DFT results

Q: What does PBE give for Ca2AuAs (Fm-3m) (under biaxial strain of +3% in the (110) plane, other dimensions fixed)?
A: The lowest optical phonon at the zone centre (negative if imaginary) is 46.64 cm⁻¹.